Simulation summary

r2SCAN meta-GGA run on tetragonal PdNiLaP2 (I-4m2), without spin polarization finished: bulk modulus K = 134 GPa
r2SCAN meta-GGA run on orthorhombic VTiB4 (Pmmm), without spin polarization finished: ρ_calc = 4.84 g/cm^3, energy of cohesion = 6.62 eV/atom, N(EF) = 0.34 per eV per atom
HSE06 hybrid DFT run on tetragonal ordered ZnSe0.5S0.5 (P-4m2) finished: calculated direct gap Eg^dir = 2.76 eV
r2SCAN meta-GGA run on Na3La2(BO3)3 (Amm2) finished: ρ_calc = 4.09 g/cm^3, energy relative to competing phases = -2 meV atom⁻¹, energy of cohesion = 6.11 eV/atom
r2SCAN meta-GGA run on tetragonal ordered Ba0.5Sr0.5ZrO3 (P4/mmm) finished: cell volume per atom = 14.6 Å³/atom
r2SCAN meta-GGA run on BeHf4N5 (R3m) finished: cell volume per atom = 11.2 Å³/atom
r2SCAN meta-GGA run on orthorhombic Cu2BaSe2 (Pnma) finished: bulk modulus K = 63 GPa
HSEsol run on rhombohedral Sr2AsI (R-3m) finished: calculated direct gap Eg^dir = 2.22 eV, calculated Eg^SOC = 1.96 eV, ρ_calc = 4.48 g/cm^3, energy relative to competing phases = -51 meV atom⁻¹
r2SCAN+U run on NaLaVO4 (P21/c) finished: cell volume per atom = 14.1 Å³/atom
r2SCAN+rVV10 run on rhombohedral LiAlC2O6 (R-3) finished: cell volume per atom = 8.5 Å³/atom
GW (G₀W₀@r2SCAN) run on orthorhombic CrBe2ZnN4 (Pmn2_1) finished: calculated energy gap = 2.50 eV
r2SCAN meta-GGA run on Na5Mn5P4N (P-1) finished: formation energy = -0.62 eV/atom
r2SCAN+U run on monoclinic FeLi3F6 (P2_1/c) (remark: the magnetic order is undecided) finished: net magnetization = 0.50 μB/atom
r2SCAN+D4 run on C3H2N2Cl12 (P1) finished: cell volume per atom = 22.0 Å³/atom
r2SCAN+rVV10 run on NaBaAs (Pnma) finished: wavenumber of the lowest optical phonon at the Γ point = 50 cm⁻¹, max. Gamma-point phonon frequency (incl. LO/TO splitting) = 204 cm⁻¹
r2SCAN meta-GGA run on tetragonal Mg4Li5SiAs3 (P-42m) finished: formation energy = -0.67 eV/atom